DFT results

orthorhombic Y₂PdGe (space group Amm2, orthorhombic) by PBEsol -> ρ(300 K) 47.3 μΩ cm
tetragonal YRuIn₅ (space group P4/mmm, tetragonal) by PBEsol -> ρ(300 K) 17.3 μΩ cm
ScZrZn2 (space group Fm-3m) by PBEsol -> ρ(300 K) 48.0 μΩ cm
tetragonal Hf₂TiAg (space group P4/mmm, tetragonal) by PBEsol -> ρ(300 K) 54.4 μΩ cm
Sc2TeSe (space group P-6m2) by r2SCAN -> ρ(300 K) 51.2 μΩ cm
trigonal TiMoP₂ (space group P3̄m1, trigonal) by r2SCAN (remark: doubtful) -> ρ(300 K) 44.7 μΩ cm
orthorhombic SrCdZn₂In (space group Imm2, orthorhombic) by PBEsol -> ρ(300 K) 16.6 μΩ cm
Au3Cu (space group Cmmm) by PBEsol -> ρ(300 K) 3.3 μΩ cm [measured: Au3Cu (Fm-3m): resistivity = 2.3 μΩ cm (298 K, disordered, phonon part only)]